First-principles data

## AlC4Cr6Si (P-6m2, No. 187)
PET-OMat-S (machine-learned potential) results
remark: without LO-TO splitting
top optical phonon: 717 cm⁻¹

## Cd2SSe5Sn6Te2 (Pm, No. 6), at the lattice parameters of Sn6Ge2SSe5Te2
r2SCAN results
mean distance to the nearest neighbour: 2.718 Å
mean distance from the Cd site to its 3 nearest neighbours: 2.644 Å